Crystal, Symmetry, System, Method, Result
PbBi2Se4 (lead bismuth selenide), -, 2D sheet, PBEsol, ionization potential 5.91 eV
PtNi3Si4 (platinum nickel silicide), No. 6, -, PBE, theoretical density 7.697 g/cc; mean NN distance 2.322 angstrom; a-axis lattice constant 5.286 angstrom; lattice parameter b 3.425 angstrom; c 5.762 angstrom; conventional unit cell angle β 90.21 degrees
In2AlP2As, I-4m2, -, LDA, "c13 56.38 GPa; c33 100.9 GPa; c44 45.54 GPa; ν_VRH 0.290; theoretical Vickers hardness (Hv, empirical model) 5.345 GPa; polycrystalline P-wave velocity 5.126 km/s"
YAlN2 (yttrium aluminum nitride), No. 187, -, r²SCAN, formation energy from the elements -1.23 eV per atom